Computed values

rev-vdW-DF2 predicts that Ru(chd)(CO)2 adsorbed on Ru(10-11) (chd: 1,3-cyclohexadiene) (remark: some starts fell apart, so it may be short-lived) has a shortest bond from adsorbate Ru to surface Ru of 2.65 Å, a shortest bond from adsorbate C to surface Ru of 2.03 Å, a shortest bond from adsorbate O to surface Ru of 2.19 Å, a longest Ru-C bond length within the adsorbate of 2.29 Å, a longest C-C bond length within the adsorbate of 1.54 Å and a longest C-O bond length within the adsorbate of 1.31 Å.